DFT (LDA) run on ordered Si0.5Ge0.5 (Imm2, No. 44) finished: shear modulus (Hill average) = 60.81 GPa, Young's modulus (Hill average) = 147.5 GPa, Poisson's ratio (Hill average) = 0.212, Vickers hardness (empirical estimate) = 9.183 GPa, longitudinal speed of sound in a polycrystal = 6.408 km/s
DFT-PBE run on VMnSr2O6 (P4/mmm, No. 123) finished: density of states within about 0.2 eV of the Fermi level = 0.212 states/eV per atom, spin polarisation near the Fermi level = -26.69 %, largest spin moment on one atom = 2.559 μB
MS2 run on ordered Ge0.75Sn0.25 (P63mc, No. 186) (remark: doubtful) finished: density of states within about 0.2 eV of the Fermi level = 0.037 states/eV per atom
DFT-PBEsol run on TaLi2SbO6 (R3, No. 146), shear strain of +4.5% between the [0001] and [11-20] directions finished: static dielectric constant = 24.3